DFT results

| compound | symmetry | functional | remark | maximum zone-center phonon frequency (no LO-TO splitting) [1/cm] |
|---|---|---|---|---|
| CdHg<sub>2</sub>Zn<sub>3</sub>S<sub>6</sub> | P3m1, trigonal | Stillinger-Weber (force field) | without LO-TO splitting | 451 |